r²SCAN+rVV10 gives the (101) surface of monoclinic (P21/c) HfO2 (with water at a chemical potential of -1.0 eV from a free molecule's energy at 0 K, lowest termination found) (remark: this method missed its lab check) a surface energy of 1.26 J/m².